Simulation summary

formula  space group  system  theory  remark  result
alpha-Ga2O3  R-3c  O-site Se (SeO), chemical potentials referenced to the elemental phases  HSE  an unsure finite-size correction; not checked against measurements  defect formation energy of the +6 charge state for E_F at the valence band edge -4.75 eV
ordered In0.5Al0.5P  P-4m2  interstitial Cr (Cr_i), growth conditions chosen to minimise the dopant's formation energy, Cr chemical potential -0.4 eV referenced to the element  r2SCAN with HSE06 band edges  a lower state may be missing; an unsure finite-size correction; not checked against measurements  defect formation energy of the +4 charge state for E_F at the valence band edge 1.14 eV; defect formation energy of the +3 charge state for E_F at the valence band edge 0.54 eV
ordered In0.25Al0.75P  P-43m  interstitial Au (Au_i), ordered phase of the alloy, optimal growth conditions for incorporation, Au chemical potential -0.06 eV relative to its elemental reference  r2SCAN with HSE06 band edges  a lower state may be missing; not checked against measurements  defect formation energy of the +2 charge state for E_F at the valence band edge 1.30 eV; defect formation energy of the +1 charge state for E_F at the valence band edge 1.15 eV; defect formation energy of the 0 charge state for E_F at the valence band edge 2.92 eV; defect formation energy of the -1 charge state for E_F at the valence band edge 5.09 eV; defect formation energy with E_F halfway between the VBM and CBM 2.35 eV
cristobalite-like GeSe2  I-42d  interstitial Ti (Ti_i), growth conditions chosen to minimise the dopant's formation energy, Ti chemical potential -3.09 eV referenced to the element  r2SCAN+rVV10 with HSE06 band edges  a lower state may be missing; an unsure finite-size correction; not checked against measurements  defect formation energy of the +3 charge state for E_F at the valence band edge 0.17 eV
MgZnO2  Pmc21  Ir on Mg's site, an ordered alloy, in the growth that favours it most, with chemical potentials relative to the elements of 0 eV for Ir and -4.52 eV for Mg  r2SCAN with HSE06 band edges  the host itself is unstable; the chemical potentials are unsure; not checked against measurements  defect formation energy of the +2 charge state for E_F at the valence band edge -0.72 eV; defect formation energy of the +1 charge state for E_F at the valence band edge 1.00 eV; defect formation energy of the 0 charge state for E_F at the valence band edge 3.66 eV; defect formation energy of the -1 charge state for E_F at the valence band edge 7.38 eV; defect formation energy with E_F halfway between the VBM and CBM 2.93 eV
ordered In0.75Al0.25As  P-43m  interstitial Pd (Pd_i), ordered phase of the alloy, optimal growth conditions for incorporation, Pd chemical potential -0.78 eV relative to its elemental reference  r2SCAN+rVV10 with HSE06 band edges  a lower state may be missing; not checked against measurements  defect formation energy of the +2 charge state for E_F at the valence band edge 1.78 eV; defect formation energy of the +1 charge state for E_F at the valence band edge 1.40 eV; defect formation energy of the 0 charge state for E_F at the valence band edge 1.60 eV; defect formation energy with E_F halfway between the VBM and CBM 1.60 eV
Dy2O3  Ia-3  Rh on Dy's site, on the 8a site with 6 O neighbours at a mean 2.28 Å, in the growth that favours it most, with chemical potentials relative to the elements of 0 eV for Rh and -6.89 eV for Dy  r2SCAN with HSE06 band edges  the guest's 4f shell is frozen; not checked against measurements  defect formation energy of the -3 charge state for E_F at the valence band edge 14.33 eV; defect formation energy with E_F halfway between the VBM and CBM 1.33 eV
InAl3As4  P-43m  Mg on In's site, an ordered alloy, in the growth that favours it most, with chemical potentials relative to the elements of -1.28 eV for Mg and -0.72 eV for In  r2SCAN with HSE06 band edges  not checked against measurements  defect formation energy of the -1 charge state for E_F at the valence band edge 1.31 eV; defect formation energy with E_F halfway between the VBM and CBM 0.24 eV